DFT results

anti-CdCl2-type Cs2O, (11-20) surface plane, thickness t = 12.4 Å; r2SCAN; mean nearest-neighbour distance: 2.723 Å; film thickness t from the outermost nuclear positions: 10.85 Å; shortest interatomic distance: 2.606 Å
lanthanum zinc gallium germanide (LaZn2GaGe) (Imm2, orthorhombic), (0 1 0) surface plane, thickness t = 8.6 Å; r2SCAN; mean nearest-neighbour distance: 2.669 Å; film thickness t from the outermost nuclear positions: 6.861 Å; shortest interatomic distance: 2.486 Å
intermetallic YGa3 (Pm-3m, cubic), (1 1 1) surface plane, thickness t = 7.3 Å; r2SCAN; mean nearest-neighbour distance: 2.880 Å; film thickness t from the outermost nuclear positions: 5.011 Å; shortest interatomic distance: 2.773 Å
lanthanum vanadium oxide (LaVO3) (Pnma, orthorhombic), (1 0 0) surface plane, thickness t = 11.0 Å; PBEsol (remark: not the ground state); mean nearest-neighbour distance: 2.031 Å; film thickness t from the outermost nuclear positions: 10.13 Å; shortest interatomic distance: 1.880 Å
cadmium zinc selenide (CdZnSe2) (R3m, rhombohedral), (11-20) surface plane, thickness t = 10.3 Å; r2SCAN; mean nearest-neighbour distance: 2.495 Å; film thickness t from the outermost nuclear positions: 9.137 Å; shortest interatomic distance: 2.379 Å
intermetallic NbRuRhAl, (110)-oriented film, about 8 Å thick, with gallium in place of the outermost aluminum; PBEsol; mean nearest-neighbour distance: 2.550 Å; z_max − z_min of the atomic positions: 6.875 Å; substituent–host NN distance in the slab: 2.583 Å
intermetallic V3W6Cr2 (C2/m, monoclinic), (1 1 0) surface plane, thickness t = 12.7 Å; r2SCAN; mean nearest-neighbour distance: 2.546 Å; film thickness t from the outermost nuclear positions: 11.73 Å; shortest interatomic distance: 2.366 Å
intermetallic WRh4Pt4 (I4/mmm, tetragonal), (0 0 1) surface plane, thickness t = 7.8 Å; r2SCAN; mean nearest-neighbour distance: 2.631 Å; film thickness t from the outermost nuclear positions: 5.829 Å; shortest interatomic distance: 2.541 Å